When an oxygen adlayer on Tb(0001) is calculated with the mean of r²SCAN and BEEF-vdW (remark: unreliable for Cr and the heavier lanthanides), the O chemisorption energy at 1/4 ML is -6.08 eV, the differential E_ad of O (θ from 1/4 to 1/2 ML) is -6.17 eV, the differential E_ad of O (θ from 1/2 to 1 ML) is -6.39 eV, the perpendicular O vibrational frequency at 1/4 ML is 238 cm-1 and the swap energy of the two topmost layers of the oxygen-covered surface is 0.00 eV atom⁻¹.

When a Σ5(310) grain boundary in Cu is calculated with r²SCAN (VASP, on a learned potential's structure, mesh ang: 14), the interfacial energy of the grain boundary is 0.969 J/m2.